Within WC, CsKHfF6 (P3m1) is found to have a calculated band gap of 7.45 eV.
Within LAK, Ca2NF (#164) (remark: without LO-TO splitting) is found to have a highest zone-center phonon frequency of 539 cm⁻¹.
Within LAK, In4NAs3 (R3m) is found to have a density of states within about 0.2 eV of the Fermi level of 0.077 states/eV per atom.
In2SeS (#187) (+2% biaxial strain in the (0001) plane, other dimensions held) was studied in r2SCAN+D3(BJ), where its calculated band gap equals 0.70 eV.
IrRuNi2Si4 (#6) was studied in DFT (r2SCAN) (remark: doubtful: it includes the strain energy of another functional's geometry), where its formation energy equals -0.56 eV per atom.
Within GW (G0W0 from PBE), ZnSiO3 (R32) is found to have a calculated smallest direct gap of 5.988 eV.
Within DFT-PBE, Au2AgGe (P-6m2) (remark: doubtful: it includes the strain energy of another functional's geometry) is found to have a formation energy of 0.12 eV per atom.
TaMoNi6 (#187) (at 2.5 GPa) was studied in DFT-PBE, where its calculated band gap equals 0.00 eV.
Within DFT-PBEsol, hcp Co (P63/mmc) (remark: without LO-TO splitting) is found to have a highest zone-center phonon frequency of 270 cm⁻¹.
Ba2Mn3As2O2 (#119) (-2% uniaxial strain along [110]) was studied in hybrid DFT (HSE06), where its net magnetic moment equals 0.54 μB per atom.
Within DFT-PBEsol, Li2SbPO6 (#148) is found to have a volume of 8.8 Å³ per atom.
dolomite CaMgC2O6 was studied in HSE06@PBE, where its calculated smallest direct gap equals 7.728 eV.